Relaxed structures from a DFT study of a neutral Bi atom on Si's site in clean Si(001)-2×1, with its top layer of Ge

They can include metastable forms and reference structures, such as a clean host or a free molecule. Learned potentials proposed many of the starting structures, and made any amorphous part.

A slab (BiGe16H32Si207, net moment 1 μB), relaxed in r2SCAN+rVV10 with the first 64 atoms held:
256
Lattice="15.3748 0 0 0 15.3748 0 0 0 32.5" pbc="T T F"
H 1.133 1.922 6
H 2.711 1.922 6
H 4.977 1.922 6
H 6.554 1.922 6
H 8.82 1.922 6
H 10.398 1.922 6
H 12.664 1.922 6
H 14.242 1.922 6
H 1.133 5.766 6
H 2.711 5.766 6
H 4.977 5.766 6
H 6.554 5.766 6
H 8.82 5.766 6
H 10.398 5.766 6
H 12.664 5.766 6
H 14.242 5.766 6
H 1.133 9.609 6
H 2.711 9.609 6
H 4.977 9.609 6
H 6.554 9.609 6
H 8.82 9.609 6
H 10.398 9.609 6
H 12.664 9.609 6
H 14.242 9.609 6
H 1.133 13.453 6
H 2.711 13.453 6
H 4.977 13.453 6
H 6.554 13.453 6
H 8.82 13.453 6
H 10.398 13.453 6
H 12.664 13.453 6
H 14.242 13.453 6
Si 0 1.922 6.968
Si 3.844 1.922 6.968
Si 7.687 1.922 6.968
Si 11.531 1.922 6.968
Si 0 5.766 6.968
Si 3.844 5.766 6.968
Si 7.687 5.766 6.968
Si 11.531 5.766 6.968
Si 0 9.609 6.968
Si 3.844 9.609 6.968
Si 7.687 9.609 6.968
Si 11.531 9.609 6.968
Si 0 13.453 6.968
Si 3.844 13.453 6.968
Si 7.687 13.453 6.968
Si 11.531 13.453 6.968
Si 0 0 8.327
Si 3.844 0 8.327
Si 7.687 0 8.327
Si 11.531 0 8.327
Si 0 3.844 8.327
Si 3.844 3.844 8.327
Si 7.687 3.844 8.327
Si 11.531 3.844 8.327
Si 0 7.687 8.327
Si 3.844 7.687 8.327
Si 7.687 7.687 8.327
Si 11.531 7.687 8.327
Si 0 11.531 8.327
Si 3.844 11.531 8.327
Si 7.687 11.531 8.327
Si 11.531 11.531 8.327
Si 1.922 0 9.685
Si 5.765 0 9.689
Si 9.61 0 9.684
Si 13.453 0 9.69
Si 1.922 3.842 9.686
Si 5.758 3.823 9.677
Si 9.617 3.823 9.671
Si 13.453 3.842 9.692
Si 1.922 7.687 9.687
Si 5.768 7.688 9.686
Si 9.606 7.687 9.681
Si 13.452 7.687 9.693
Si 1.922 11.533 9.686
Si 13.453 11.533 9.692
Si 5.758 11.552 9.677
Si 9.617 11.552 9.671
Si 1.92 1.92 11.045
Si 5.727 5.746 11.023
Si 9.648 5.746 11.013
Si 1.917 5.764 11.045
Si 1.917 9.611 11.044
Si 5.727 9.629 11.022
Si 9.647 9.629 11.013
Si 1.92 13.455 11.045
Si 5.762 1.915 11.06
Si 9.613 1.915 11.05
Si 13.455 1.92 11.056
Si 13.457 5.765 11.055
Si 13.457 9.61 11.056
Si 5.762 13.459 11.06
Si 9.613 13.459 11.05
Si 13.455 13.454 11.056
Si 7.693 5.561 12.276
Si 7.692 9.814 12.276
Si 0.006 1.92 12.414
Si 3.833 1.917 12.414
Si 7.694 1.895 12.412
Si 11.53 1.917 12.414
Si 0.006 5.763 12.418
Si 3.828 5.754 12.421
Si 11.534 5.755 12.422
Si 0.006 9.611 12.418
Si 3.828 9.621 12.421
Si 11.534 9.62 12.422
Si 0.006 13.454 12.415
Si 3.833 13.458 12.414
Si 7.693 13.48 12.413
Si 11.53 13.458 12.414
Si 0.012 0 13.778
Si 3.834 0 13.781
Si 7.7 0 13.791
Si 11.528 0 13.781
Si 0.007 3.84 13.778
Si 3.822 3.834 13.781
Si 7.694 3.788 13.797
Si 11.529 3.834 13.781
Si 0.013 7.687 13.776
Si 3.779 7.688 13.768
Bi 7.703 7.688 13.801
Si 11.582 7.688 13.771
Si 0.007 11.534 13.778
Si 3.822 11.541 13.781
Si 11.529 11.541 13.781
Si 7.694 11.586 13.797
Si 5.764 0 15.124
Si 13.459 0 15.123
Si 5.75 3.836 15.123
Si 13.456 3.84 15.126
Si 13.485 7.688 15.136
Si 5.75 11.538 15.123
Si 13.456 11.535 15.126
Si 1.923 0 15.162
Si 9.618 0 15.164
Si 1.913 3.84 15.166
Si 9.619 3.837 15.163
Si 1.898 7.687 15.175
Si 1.913 11.535 15.166
Si 9.62 11.538 15.163
Si 5.55 7.688 15.285
Si 9.836 7.687 15.33
Si 1.92 1.919 16.536
Si 5.763 1.918 16.483
Si 9.613 1.918 16.54
Si 13.456 1.919 16.479
Si 5.742 5.723 16.527
Si 1.918 5.759 16.538
Si 13.459 5.759 16.482
Si 1.918 9.616 16.539
Si 13.459 9.616 16.482
Si 5.742 9.653 16.528
Si 1.92 13.456 16.535
Si 5.763 13.457 16.483
Si 9.613 13.456 16.539
Si 13.456 13.456 16.48
Si 9.636 5.721 16.586
Si 9.636 9.653 16.587
Si 3.868 1.922 17.871
Si 7.659 1.92 17.867
Si 11.566 1.921 17.872
Si 15.346 1.919 17.871
Si 3.848 5.747 17.902
Si 11.589 5.746 17.903
Si 7.659 5.769 17.883
Si 15.347 5.762 17.876
Si 3.848 9.629 17.903
Si 7.659 9.605 17.883
Si 11.589 9.629 17.903
Si 15.346 9.612 17.876
Si 3.868 13.454 17.871
Si 7.659 13.454 17.867
Si 11.566 13.454 17.871
Si 15.346 13.456 17.87
Si 3.869 0 19.23
Si 7.626 -0.001 19.232
Si 11.561 0 19.23
Si 15.313 0 19.235
Si 7.662 3.838 19.232
Si 15.348 3.838 19.233
Si 3.867 7.688 19.237
Si 7.627 7.687 19.246
Si 11.564 7.687 19.237
Si 15.314 7.687 19.235
Si 7.661 11.536 19.231
Si 15.348 11.536 19.233
Si 3.894 3.827 19.254
Si 11.607 3.827 19.256
Si 3.894 11.549 19.254
Si 11.606 11.549 19.256
Si 1.902 0.001 20.504
Si 9.592 0 20.499
Si 1.931 3.836 20.516
Si 9.629 3.842 20.504
Si 1.9 7.688 20.508
Si 9.597 7.687 20.506
Si 1.931 11.54 20.516
Si 9.629 11.533 20.504
Si 5.741 0 20.678
Si 13.43 0 20.683
Si 5.791 3.841 20.683
Si 13.489 3.836 20.696
Si 5.738 7.687 20.686
Si 13.434 7.687 20.687
Si 5.791 11.534 20.683
Si 13.489 11.539 20.696
Si 9.609 1.919 21.84
Si 1.92 5.764 21.843
Si 9.611 5.764 21.84
Si 1.92 9.611 21.844
Si 9.611 9.611 21.84
Si 1.917 13.46 21.85
Si 9.609 13.455 21.839
Si 1.917 1.916 21.851
Si 5.767 1.919 22.073
Si 13.459 1.915 22.084
Si 5.766 5.764 22.073
Si 13.457 5.764 22.078
Si 5.766 9.612 22.073
Si 13.457 9.61 22.077
Si 5.767 13.456 22.073
Si 13.459 13.46 22.084
Si 7.768 1.792 23.333
Si 3.766 2.049 23.334
Si 11.451 2.048 23.333
Si 3.764 5.637 23.333
Si 11.452 5.638 23.333
Si 0.082 5.892 23.34
Si 7.769 5.892 23.331
Si 0.081 9.48 23.34
Si 7.769 9.482 23.331
Si 3.765 9.739 23.333
Si 11.452 9.738 23.333
Si 3.766 13.327 23.334
Si 11.45 13.327 23.333
Si 0.082 13.587 23.35
Si 7.768 13.582 23.333
Si 0.081 1.785 23.35
Ge 10.595 0.001 24.148
Ge 8.62 3.842 24.146
Ge 2.914 7.688 24.146
Ge 10.598 7.688 24.145
Ge 8.621 11.531 24.145
Ge 2.917 0.001 24.154
Ge 0.933 3.84 24.152
Ge 0.934 11.531 24.151
Ge 8.222 -0.001 24.94
Ge 3.31 3.844 24.939
Ge 10.994 3.843 24.937
Ge 0.542 7.686 24.944
Ge 8.224 7.687 24.936
Ge 3.311 11.533 24.939
Ge 10.994 11.533 24.937
Ge 0.546 15.373 24.961

A slab (BiGe16H32Si207, net moment 1 μB), relaxed in r2SCAN+rVV10 with the first 64 atoms held:
256
Lattice="15.3748 0 0 0 15.3748 0 0 0 32.5" pbc="T T F"
H 1.133 1.922 6
H 2.711 1.922 6
H 4.977 1.922 6
H 6.554 1.922 6
H 8.82 1.922 6
H 10.398 1.922 6
H 12.664 1.922 6
H 14.242 1.922 6
H 1.133 5.766 6
H 2.711 5.766 6
H 4.977 5.766 6
H 6.554 5.766 6
H 8.82 5.766 6
H 10.398 5.766 6
H 12.664 5.766 6
H 14.242 5.766 6
H 1.133 9.609 6
H 2.711 9.609 6
H 4.977 9.609 6
H 6.554 9.609 6
H 8.82 9.609 6
H 10.398 9.609 6
H 12.664 9.609 6
H 14.242 9.609 6
H 1.133 13.453 6
H 2.711 13.453 6
H 4.977 13.453 6
H 6.554 13.453 6
H 8.82 13.453 6
H 10.398 13.453 6
H 12.664 13.453 6
H 14.242 13.453 6
Si 0 1.922 6.968
Si 3.844 1.922 6.968
Si 7.687 1.922 6.968
Si 11.531 1.922 6.968
Si 0 5.766 6.968
Si 3.844 5.766 6.968
Si 7.687 5.766 6.968
Si 11.531 5.766 6.968
Si 0 9.609 6.968
Si 3.844 9.609 6.968
Si 7.687 9.609 6.968
Si 11.531 9.609 6.968
Si 0 13.453 6.968
Si 3.844 13.453 6.968
Si 7.687 13.453 6.968
Si 11.531 13.453 6.968
Si 0 0 8.327
Si 3.844 0 8.327
Si 7.687 0 8.327
Si 11.531 0 8.327
Si 0 3.844 8.327
Si 3.844 3.844 8.327
Si 7.687 3.844 8.327
Si 11.531 3.844 8.327
Si 0 7.687 8.327
Si 3.844 7.687 8.327
Si 7.687 7.687 8.327
Si 11.531 7.687 8.327
Si 0 11.531 8.327
Si 3.844 11.531 8.327
Si 7.687 11.531 8.327
Si 11.531 11.531 8.327
Si 1.922 0 9.682
Si 5.766 0 9.687
Si 9.609 0 9.681
Si 13.453 0 9.687
Si 1.922 3.844 9.681
Si 5.766 3.844 9.687
Si 9.609 3.844 9.682
Si 13.453 3.844 9.687
Si 1.922 7.688 9.682
Si 5.766 7.687 9.687
Si 9.609 7.687 9.682
Si 13.453 7.688 9.687
Si 1.922 11.531 9.681
Si 5.766 11.531 9.687
Si 9.609 11.531 9.681
Si 13.452 11.531 9.687
Si 1.923 1.922 11.037
Si 5.766 1.922 11.048
Si 9.609 1.922 11.038
Si 13.453 1.922 11.048
Si 1.923 5.766 11.037
Si 5.766 5.766 11.048
Si 9.609 5.766 11.037
Si 13.452 5.766 11.048
Si 1.923 9.61 11.038
Si 5.766 9.609 11.048
Si 9.609 9.609 11.038
Si 13.453 9.609 11.048
Si 1.923 13.453 11.038
Si 5.766 13.453 11.048
Si 9.608 13.453 11.037
Si 13.451 13.453 11.047
Si 0.007 1.921 12.401
Si 3.839 1.922 12.401
Si 7.693 1.921 12.402
Si 11.525 1.922 12.402
Si 0.006 5.766 12.4
Si 3.838 5.766 12.402
Si 7.693 5.766 12.402
Si 11.524 5.766 12.401
Si 0.007 9.61 12.401
Si 3.839 9.61 12.402
Si 7.693 9.609 12.402
Si 11.524 9.61 12.402
Si 0.005 13.453 12.398
Si 3.839 13.453 12.402
Si 7.693 13.452 12.402
Si 11.523 13.453 12.401
Si 3.834 0 13.76
Si 7.694 -0.001 13.761
Si 11.517 0 13.76
Si 0.013 3.844 13.759
Si 3.838 3.844 13.761
Si 7.7 3.843 13.761
Si 11.524 3.844 13.761
Si 0.006 7.687 13.759
Si 3.832 7.688 13.761
Si 7.693 7.687 13.762
Si 11.517 7.688 13.76
Si 0.012 11.532 13.758
Si 3.84 11.531 13.762
Si 7.7 11.531 13.761
Si 11.522 11.532 13.761
Si 0.007 15.372 13.758
Si 5.764 -0.001 15.103
Si 9.604 -0.001 15.141
Si 13.449 -0.001 15.096
Si 1.925 3.844 15.138
Si 5.77 3.843 15.101
Si 9.612 3.844 15.141
Si 13.457 3.844 15.098
Si 1.918 7.688 15.138
Si 5.762 7.688 15.103
Si 9.604 7.688 15.141
Si 13.448 7.689 15.097
Si 1.925 11.533 15.135
Si 5.772 11.531 15.104
Si 9.611 11.531 15.141
Si 13.456 11.533 15.097
Si 1.919 15.371 15.135
Si 13.452 1.92 16.446
Si 13.452 5.767 16.447
Si 13.448 9.611 16.447
Si 13.456 13.454 16.449
Si 1.918 1.918 16.499
Si 5.768 1.922 16.452
Si 9.609 1.922 16.508
Si 1.922 5.766 16.506
Si 5.766 5.765 16.453
Si 9.608 5.766 16.508
Si 1.916 9.612 16.501
Si 5.767 9.609 16.456
Si 9.604 9.609 16.509
Si 1.932 13.452 16.507
Si 5.771 13.452 16.456
Si 9.609 13.453 16.51
Si 3.867 1.911 17.828
Si 7.66 1.924 17.844
Si 11.562 1.92 17.836
Si 15.343 1.919 17.832
Si 3.873 5.767 17.839
Si 7.658 5.767 17.843
Si 11.561 5.769 17.835
Si 15.345 5.766 17.835
Si 3.865 9.616 17.831
Si 7.658 9.608 17.849
Si 11.557 9.613 17.837
Si 15.34 9.613 17.832
Si 3.88 13.448 17.847
Si 7.662 13.45 17.847
Si 11.563 13.454 17.836
Si 15.354 13.453 17.831
Si 3.917 -0.001 19.201
Si 7.666 0.002 19.202
Si 11.599 0 19.197
Si 3.86 3.832 19.182
Si 7.627 3.847 19.205
Si 11.556 3.845 19.19
Si 15.304 3.841 19.19
Si 3.897 7.698 19.187
Si 7.66 7.683 19.209
Si 11.587 7.69 19.195
Si 15.338 7.691 19.19
Si 3.883 11.525 19.209
Si 7.628 11.528 19.211
Si 11.555 11.536 19.195
Si 15.318 11.535 19.19
Si 15.356 15.372 19.192
Si 9.639 0.004 20.468
Si 1.892 3.835 20.453
Si 9.596 3.849 20.471
Si 1.932 7.693 20.454
Si 9.634 7.702 20.478
Si 1.904 11.528 20.462
Si 9.594 11.52 20.476
Si 1.951 15.371 20.462
Si 5.727 3.815 20.631
Si 13.423 3.844 20.64
Si 5.771 7.722 20.64
Si 13.467 7.691 20.642
Si 13.435 11.542 20.629
Si 13.486 15.369 20.638
Si 5.798 0 20.655
Si 5.752 11.511 20.668
Si 1.928 1.919 21.803
Si 9.63 1.93 21.808
Si 1.863 5.763 21.779
Si 9.645 5.772 21.794
Si 1.932 9.607 21.807
Si 9.583 9.61 21.828
Si 1.927 13.449 21.803
Si 9.611 13.453 21.805
Si 5.593 5.764 21.949
Si 13.466 1.916 22.022
Si 13.444 5.769 22.034
Si 13.476 9.623 22.015
Si 5.77 13.448 22.04
Si 13.455 13.451 22.036
Si 5.777 1.919 22.058
Si 5.816 9.606 22.096
Si 3.769 1.786 23.315
Si 11.485 1.767 23.299
Si 0.08 2.045 23.3
Si 7.797 2.007 23.31
Si 0.053 5.637 23.304
Si 11.45 5.823 23.313
Si 3.677 5.895 23.288
Si 3.78 9.471 23.307
Si 11.483 9.571 23.272
Si 0.084 9.744 23.302
Si 0.08 13.321 23.301
Si 7.764 13.3 23.31
Si 3.77 13.572 23.305
Si 11.455 13.576 23.303
Si 7.829 9.618 23.37
Bi 7.685 5.813 23.595
Ge 2.874 3.827 24.112
Ge 0.924 7.689 24.115
Ge 2.912 11.519 24.117
Ge 10.548 11.561 24.139
Ge 8.655 15.329 24.09
Ge 0.939 15.37 24.114
Ge 10.611 3.771 24.171
Ge 10.721 7.734 24.581
Ge 0.499 3.839 24.915
Ge 3.302 7.682 24.92
Ge 0.531 11.533 24.917
Ge 8.18 11.508 24.903
Ge 3.316 15.363 24.919
Ge 11.026 15.362 24.915
Ge 8.292 3.579 25.134
Ge 8.229 8.011 25.187

A slab (BiGe16H32Si207, net moment 1 μB), relaxed in r2SCAN+rVV10 with the first 64 atoms held:
256
Lattice="15.3748 0 0 0 15.3748 0 0 0 32.5" pbc="T T F"
H 1.133 1.922 6
H 2.711 1.922 6
H 4.977 1.922 6
H 6.554 1.922 6
H 8.82 1.922 6
H 10.398 1.922 6
H 12.664 1.922 6
H 14.242 1.922 6
H 1.133 5.766 6
H 2.711 5.766 6
H 4.977 5.766 6
H 6.554 5.766 6
H 8.82 5.766 6
H 10.398 5.766 6
H 12.664 5.766 6
H 14.242 5.766 6
H 1.133 9.609 6
H 2.711 9.609 6
H 4.977 9.609 6
H 6.554 9.609 6
H 8.82 9.609 6
H 10.398 9.609 6
H 12.664 9.609 6
H 14.242 9.609 6
H 1.133 13.453 6
H 2.711 13.453 6
H 4.977 13.453 6
H 6.554 13.453 6
H 8.82 13.453 6
H 10.398 13.453 6
H 12.664 13.453 6
H 14.242 13.453 6
Si 0 1.922 6.968
Si 3.844 1.922 6.968
Si 7.687 1.922 6.968
Si 11.531 1.922 6.968
Si 0 5.766 6.968
Si 3.844 5.766 6.968
Si 7.687 5.766 6.968
Si 11.531 5.766 6.968
Si 0 9.609 6.968
Si 3.844 9.609 6.968
Si 7.687 9.609 6.968
Si 11.531 9.609 6.968
Si 0 13.453 6.968
Si 3.844 13.453 6.968
Si 7.687 13.453 6.968
Si 11.531 13.453 6.968
Si 0 0 8.327
Si 3.844 0 8.327
Si 7.687 0 8.327
Si 11.531 0 8.327
Si 0 3.844 8.327
Si 3.844 3.844 8.327
Si 7.687 3.844 8.327
Si 11.531 3.844 8.327
Si 0 7.687 8.327
Si 3.844 7.687 8.327
Si 7.687 7.687 8.327
Si 11.531 7.687 8.327
Si 0 11.531 8.327
Si 3.844 11.531 8.327
Si 7.687 11.531 8.327
Si 11.531 11.531 8.327
Si 1.922 0 9.682
Si 5.766 0 9.687
Si 9.609 0 9.682
Si 13.453 0.001 9.686
Si 1.922 3.844 9.682
Si 5.765 3.844 9.687
Si 9.609 3.844 9.682
Si 13.453 3.844 9.687
Si 1.922 7.688 9.682
Si 5.766 7.687 9.687
Si 9.609 7.687 9.682
Si 13.453 7.687 9.687
Si 1.922 11.531 9.682
Si 5.765 11.531 9.687
Si 9.609 11.531 9.682
Si 13.453 11.53 9.686
Si 1.922 1.922 11.038
Si 5.766 1.922 11.047
Si 9.609 1.922 11.039
Si 13.453 1.923 11.049
Si 1.922 5.766 11.038
Si 5.765 5.766 11.048
Si 9.609 5.766 11.038
Si 13.453 5.766 11.048
Si 1.922 9.609 11.038
Si 5.765 9.609 11.047
Si 9.609 9.609 11.038
Si 13.453 9.609 11.048
Si 1.922 13.453 11.038
Si 5.766 13.453 11.046
Si 9.609 13.453 11.038
Si 13.453 13.453 11.044
Si 0.007 1.922 12.402
Si 3.838 1.922 12.402
Si 7.692 1.921 12.402
Si 11.525 1.923 12.403
Si 0.006 5.766 12.401
Si 3.838 5.766 12.402
Si 7.693 5.766 12.402
Si 11.525 5.766 12.402
Si 0.006 9.609 12.402
Si 3.838 9.61 12.401
Si 7.692 9.609 12.402
Si 11.525 9.609 12.403
Si 0.004 13.452 12.398
Si 3.839 13.453 12.401
Si 7.692 13.452 12.401
Si 11.528 13.453 12.398
Si 3.834 0 13.76
Si 7.693 -0.001 13.76
Si 0.012 3.845 13.761
Si 3.837 3.845 13.761
Si 7.7 3.844 13.761
Si 11.525 3.845 13.762
Si 0.005 7.687 13.762
Si 3.831 7.688 13.761
Si 7.693 7.687 13.762
Si 11.518 7.687 13.762
Si 0.009 11.532 13.759
Si 3.838 11.531 13.76
Si 7.698 11.531 13.761
Si 11.527 11.534 13.759
Si 0.005 15.372 13.756
Si 11.521 15.373 13.759
Si 13.452 0 15.099
Si 1.926 3.844 15.14
Si 5.769 3.843 15.1
Si 9.612 3.845 15.141
Si 13.457 3.845 15.103
Si 1.918 7.688 15.14
Si 5.761 7.69 15.102
Si 9.604 7.688 15.141
Si 13.449 7.688 15.102
Si 1.924 11.535 15.134
Si 5.769 11.531 15.103
Si 9.614 11.536 15.134
Si 13.456 11.53 15.102
Si 1.918 15.369 15.132
Si 5.762 15.373 15.103
Si 9.607 15.369 15.134
Si 13.453 13.454 16.449
Si 1.915 1.915 16.495
Si 5.768 1.923 16.453
Si 9.618 1.916 16.497
Si 13.455 1.922 16.452
Si 1.921 5.766 16.51
Si 5.767 5.766 16.451
Si 9.608 5.767 16.511
Si 13.45 5.767 16.455
Si 1.913 9.615 16.499
Si 5.766 9.61 16.457
Si 9.615 9.616 16.499
Si 13.448 9.608 16.456
Si 1.926 13.452 16.507
Si 5.767 13.451 16.458
Si 9.605 13.453 16.507
Si 3.863 1.907 17.824
Si 7.671 1.911 17.828
Si 11.562 1.919 17.836
Si 15.349 1.921 17.839
Si 3.876 5.768 17.839
Si 7.654 5.767 17.844
Si 11.557 5.769 17.844
Si 15.345 5.766 17.842
Si 3.86 9.623 17.83
Si 7.669 9.626 17.832
Si 11.555 9.607 17.845
Si 15.344 9.612 17.839
Si 7.657 13.448 17.848
Si 3.874 13.45 17.846
Si 11.558 13.453 17.832
Si 15.35 13.451 17.833
Si 3.91 -0.001 19.206
Si 7.662 0 19.202
Si 3.845 3.83 19.177
Si 7.666 3.831 19.187
Si 11.557 3.842 19.192
Si 15.312 3.844 19.2
Si 3.878 7.701 19.186
Si 7.693 7.703 19.185
Si 11.583 7.687 19.211
Si 15.339 7.689 19.199
Si 3.873 11.53 19.213
Si 7.63 11.53 19.218
Si 11.551 11.537 19.192
Si 15.309 11.534 19.197
Si 11.591 15.371 19.192
Si 15.348 15.37 19.192
Si 9.631 0 20.465
Si 1.897 3.84 20.48
Si 9.609 3.854 20.492
Si 1.928 7.691 20.478
Si 9.631 7.692 20.504
Si 1.895 11.529 20.469
Si 9.596 11.522 20.482
Si 1.942 15.37 20.463
Si 5.747 3.677 20.553
Si 13.426 3.843 20.64
Si 5.789 7.863 20.561
Si 13.422 11.537 20.633
Si 13.475 15.363 20.634
Si 13.471 7.693 20.65
Si 5.744 11.539 20.669
Si 5.792 15.361 20.658
Si 1.91 1.914 21.808
Si 9.619 1.919 21.806
Si 1.866 5.768 21.819
Si 9.646 5.767 21.843
Si 1.909 9.61 21.817
Si 9.595 9.613 21.837
Si 1.919 13.452 21.81
Si 9.61 13.456 21.806
Si 13.441 1.909 22.014
Si 13.431 5.762 22.032
Si 13.425 9.626 22.027
Si 13.439 13.45 22.036
Si 5.777 1.884 22.08
Si 5.786 9.648 22.102
Si 5.771 13.454 22.052
Bi 5.81 5.767 22.2
Si 3.743 1.803 23.321
Si 11.461 1.778 23.298
Si 0.05 2.025 23.29
Si 7.799 2.058 23.326
Si 0.026 5.634 23.312
Si 11.481 5.924 23.342
Si 3.745 9.481 23.322
Si 11.451 9.474 23.321
Si 0.045 9.752 23.289
Si 0.064 13.318 23.3
Si 7.769 13.316 23.315
Si 3.767 13.588 23.308
Si 11.445 13.572 23.312
Si 7.81 9.668 23.351
Si 3.51 5.924 23.512
Si 8.08 5.692 23.574
Ge 10.659 3.84 24.132
Ge 0.85 7.704 24.147
Ge 2.893 11.543 24.116
Ge 10.572 11.522 24.119
Ge 0.925 15.362 24.119
Ge 8.639 15.363 24.112
Ge 2.778 3.79 24.203
Ge 8.57 7.766 24.61
Ge 3.305 -0.001 24.925
Ge 0.395 3.81 24.922
Ge 0.514 11.53 24.913
Ge 8.202 11.519 24.911
Ge 11.014 15.371 24.921
Ge 8.325 3.764 25.026
Ge 11.106 7.718 24.978
Ge 3.201 7.783 25.038
